DFT results

With r2SCAN ΔSCF on r2SCAN+rVV10 geometries, we obtain for a C atom (bonded to O and Co; C-O 1.14 Å, C-Co 1.76 Å; one of 5 alike) of intact adsorbed dicobalt hexacarbonyl tert-butylacetylene on bare non-crystalline InGaZnO4 (coverage 0.86 per nm²) (remark: its lab check passed, but had no case like this; one small patch, and a learned potential made the glass; less sure, as electrons probably drifted into a level that the hole pulls down) a C 1s binding energy (referenced to the vacuum level of the adsorbate-free surface, calibrated to one measured line) of 293.27 eV.
With r²SCAN, we obtain for Pca21-phase HfO2 doped with 6.25% Al and 3.12% Ti (cation-site basis) and containing 1.56% compensating O vacancies (O-site basis) (stress-free, one quasi-random Hf29Al2TiO63 cell, single domain, axis 1 the long one and 3 along the polarization as counted from fluorite) (remark: not checked against measurements; uncertain, as one strain is very soft) a piezoelectric strain constant d33 of -2.0 pm/V, a piezoelectric strain constant d31 of -11.6 pm/V, a piezoelectric strain constant d32 of -1.6 pm/V, a piezoelectric strain constant d15 of -13.3 pm/V and a piezoelectric strain constant d24 of 13.3 pm/V.
Calculations on strontium-doped HfO2 in the polar Pca2_1 phase, Sr on 3.12% of cation sites with compensating V_O on 1.56% of O sites ((001) film at +3% biaxial strain, one quasi-random Hf31SrO63 cell, uniform polarization reversal with oxygen crossing the cation planes, through Pbcm) with r2SCAN+rVV10 (remark: this method missed its lab check; real films switch at far lower fields) yield an intrinsic Ec from the steepest slope of the path (forward) of 16.9 MV/cm and an intrinsic coercive field from max. dE/dP along the path, backward switching of 16.8 MV/cm.
With one-shot HSE06 on r2SCAN+rVV10 orbitals and geometries, we obtain for a free-standing (101) film of 12 cation layers cut from polar orthorhombic (Pca21) HfO2 (polar axis c, with 3 H2O taken up on each face and 1 × (H⁺ taken off on the positive face and H⁺ added on the negative face) per 36 Å² cell) (remark: this method missed its lab check; some molecules are loosely bound and turn easily; sensitive to the arrangement of H; the k-mesh can miss a band edge) an ionization energy (IE) from the bulk VBM at the face with positive polarization charge of 7.72 eV and an ionisation energy from the bulk band edge (polarisation's negative face) of 6.54 eV.
Calculations on CH3CHCHC adsorbed on Sc/Si-terminated ScSi(010) (axes c < a < b) with RPBE//rev-vdW-DF2 (remark: the same calculation in rev-vdW-DF2 missed its lab check; the program warned about an electronic state) yield a ΔE_form (ref. CH4(g) and H2(g)) of 4.93 eV.
Calculations on the gas-phase reaction Ru(CO)4(SMe2) → Ru(CO)4 + Me2S with a collision-limit estimate on ωB97M(2)//PBE0-D3(BJ) (remark: not checked against measurements) yield a log10 of the upper limit to the high-pressure-limit rate constant (s⁻¹) at 200 °C of 5.8, a log10 of the upper limit to the high-pressure-limit rate constant (s⁻¹) at 300 °C of 8.1 and a log10 of the upper limit to the high-pressure-limit rate constant (s⁻¹) at 400 °C of 9.7.
Calculations on C on N's site in BN in F-43m (in its lowest form at each charge) with DD-r2SCAN (remark: not checked against measurements) yield a relaxation volume for q = +1, EF at the VBM of 3.4 Å3, an Ω_rel for q = +1 with EF at the conduction-band minimum of 4.0 Å3, a dΔE_f/dε for (001) in-plane biaxial strain (positive in tension), q = +1, εF = 0 at the VBM of -136 meV/% and a dE^f/dε under [110] uniaxial tension, charge state +1, EF = EV of -69 meV/%.
Calculations on gaseous GeCl3(StBu)⁺ (doublet, cation of: (tert-butanethiolato)trichlorogermane) with ωB97X-D3(BJ) yield a zero point energy (ZPE) of 3.501 eV.
With r²SCAN, we obtain for a Si vacancy near the interface of SiO2 on the polar faces of 4H-SiC (3.2 Å into the 4H-SiC from interface 1, the Si face, (0001), of 4H-SiC against SiO2, at a site bonded to 4 C, Fermi level at the VBM of 4H-SiC, against Si) (remark: one site in one model; not checked against measurements) a defect formation energy in charge state -1 of 8.41 eV, a defect formation energy in charge state -2 of 10.13 eV, a defect formation energy in charge state -3 of 12.52 eV and a defect formation energy in charge state -4 of 15.40 eV.
Calculations on bis(ethylcyclopentadienyl)ruthenium adsorbed on a full inhibitor layer of pivalic acid (bound by tBuCOOH + NH2* → C5H9O2* + NH3; 3.4 per nm²) on NH2/NH-terminated amorphous Si3N4 (4.3 NH2/nm², 4.3 NH/nm²) (1.16 nm² cell) with transition-state theory on HSE06-D3(BJ)//r2SCAN+rVV10 (remark: not checked against measurements; one patch of a glass that a learned potential made; the slab has a lower form; with estimated vibrations) yield a base-10 logarithm of the rate constant for desorption of the intact molecule in s⁻¹ at 150 °C of 12.0.
With r²SCAN, we obtain for the point defect Al_Zr in ordered Hf0.5Zr0.5O2 in Pc (an ordered alloy, in its lowest form at each charge) (remark: not checked against measurements) a relaxation volume for q = -1, EF at the VBM of -2.5 Å3, an Ω_rel for q = -1 with EF at the conduction-band minimum of -4.6 Å3, a dΔE_f/dε for (001) in-plane biaxial strain (positive in tension), q = -1, εF = 0 at the VBM of 48 meV/% and a dE^f/dε under [100] uniaxial tension, charge state -1, EF = EV of 1 meV/%.
Calculations on SiCl4 on amorphous SiO2 bearing 2.1 nm⁻² –OSi(CH3)3 and 2.1 nm⁻² OH (coverage 0.69 per nm², intact) with rev-vdW-DF2//r2SCAN+rVV10 (remark: not checked against measurements; one small patch, and a learned potential made the glass) yield an adsorption energy E_ads (negative = exothermic) of -0.38 eV.
Calculations on gaseous Ge(vinyl)2⁺ (doublet, cation of: divinylgermanium) with ωB97X-D3(BJ) yield a distance from central Ge to ligand C of 1.897 Å and a θ(C–Ge–C) of 122 degrees.
Calculations on the point defect Si_i in 4H-carborundum (4H polytype, charge 0, Cs symmetry, local vibrational mode: the 3rd highest of 4 found about its light atoms, mostly of atoms other than the defect's Si, in a phonon gap) with r²SCAN (remark: its lab check passed, but had no case like this; further local modes may be missing) yield a mode frequency (harmonic) of 690 1/cm and an ω_harm (defect ²⁸Si → ³⁰Si) of 688 1/cm.
With HSE, we obtain for monoclinic (P21/c) ZrO2 with Nb on 3.12% of cation sites and N on 1.56% of anion sites (stress-free, one quasi-random Zr31NbO63N cell) (remark: not checked against measurements) a shortest pseudocubic lattice parameter of 5.144 Å, a middle pseudocubic lattice parameter of 5.190 Å and a pseudocubic long-axis length of 5.323 Å.
Calculations on the O-site N dopant in amorphous InGaZnO (In/Ga/Zn = 4/1/1) (at an O site originally bonded to Ga at 1.98 Å, Zn at 2.05 Å, In at 2.11 Å, In at 2.21 Å, Fermi level at the conduction band minimum, against ½N2 and ½O2) with DD-PBE0 (remark: a learned potential made the glass; not checked against measurements, and a related check on crystals missed; a single hole may be bound too weakly; one site in one model; may include the glass's own relaxation) yield a formation energy in charge state 0 of 5.01 eV.
Calculations on the gas-phase reaction AlHI2 → AlHI + I with a collision-limit estimate on PBE0-D3(BJ) with Lindemann falloff (remark: not checked against measurements) yield a log10(k_max / s⁻¹) at 300 °C in 100 Pa N2, with k_max an upper bound on the rate constant of -17.2.
With r²SCAN, we obtain for a vacancy of N in wurtzite GaN in P63mc (net spin 0 μB at charge +3 and 1 μB at charge +2) (remark: one charge is never the lowest (negative U); one charge would lose its carrier to a band; such energies were too low in their lab check) a vertical luminescence energy for conduction-band electron capture, initial defect charge +3 of 1.59 eV and a vertical optical ionization energy, hole to the valence band, initial charge state +3 of 0.77 eV.
Calculations on ZrO2:(Y,Ta) in the polar Pca2₁ phase, on 6.25% and 6.25% of cation sites respectively (clamped to the polar phase's (001) plane at -2% biaxial strain, in its own lowest orientation, one quasi-random Zr28Y2Ta2O64 cell) with r²SCAN (remark: not checked against measurements) yield an energy above the polar Pca2_1 film of -21.5 meV per formula unit.
Calculations on an In atom (bonded to 4 O at 2.08 to 2.12 Å; 4.0 Å from the defect's centre; 0.8 Å into the amorphous Al2O3 from the interface) at an O vacancy with added H (charge +3; 2.2 Å into the amorphous In3GaZn2O8 from the interface) in a stack of non-crystalline Al2O3 layer over a non-crystalline In3GaZn2O8 underlayer with HSE06 ΔSCF (remark: atoms' shifts narrowly missed their lab check; one small model of the interface; includes a wider rearrangement of the stack; atoms move off their sites; the passivant doesn't stay bonded at the defect; includes this model's interface dipole) yield an In 3d chemical shift from the average binding energy in the bulk-like region of the amorphous In3GaZn2O8 in the absence of the defect of 1.66 eV.
Calculations on the (11-20)-plane 180° domain wall of wz-Al0.833Mg0.083Ti0.083N (the armchair inversion boundary, one random arrangement of 240 sites) with PBEsol on r2SCAN+rVV10 geometries (remark: not checked against measurements) yield a DW energy of 263 mJ/m² and a mean Eb for domain wall motion by one step, wall kept flat of 216 mJ/m².
Calculations on CH3C(CH)NCCHN* → CH3C(CH)NC* + HCN* on Co/Si-terminated CoSi(100) with r2SCAN+rVV10//rev-vdW-DF2 (remark: the same calculation in rev-vdW-DF2 missed its lab check; the slab's lower magnetic state isn't used) yield an activation energy (Ea) relative to the adsorbed reactant state of 1.18 eV.
With HSE06 on r2SCAN geometries, we obtain for an O atom (bonded to 1 In, 2 Ga and 1 Zn; to 1 In and 2 Ga without the defect; 3.43 Å from the defect) at interstitial H (charge +1; as a hydroxyl; nearest metals Zn at 2.5 Å, Zn at 2.7 Å, Ga at 2.8 Å, In at 2.8 Å and In at 2.9 Å) in amorphous In-Ga-Zn oxide (In:Ga:Zn = 2:2:1) (remark: such values missed their lab check; a learned potential made the glass) a ¹⁷O NMR quadrupolar coupling parameter C_Q of 3.69 MHz.
With ωB97X-D3(BJ), we obtain for the abstraction GeH4(g) + OH(g) → GeH3(g) + H2O(g) a R_Ge–H (reacting bond in reactant 1) of 1.53 Å, a MBO of the reacting Ge–H bond in reactant 1 of 0.96 and a Hirshfeld atomic charge on germanium in reactant 1 of 0.24 e.